Calculated properties

## amorphous InGaZnO4 (a-InGaZnO4), Ga atom (bonded to 5 O; to 6 O without the defect; 2.25 Å from the defect) at an O vacancy (charge 0; the missing O was bonded to 2 In, 1 Ga and 1 Zn; nearest metals In at 1.8 Å, Zn at 1.9 Å, Ga at 2.2 Å, In at 2.7 Å and Zn at 3.2 Å)
LAK on r2SCAN geometries results
remark: such values missed their lab check; a learned potential made the glass
⁷¹Ga quadrupole coupling constant (C_Q): 20.1 MHz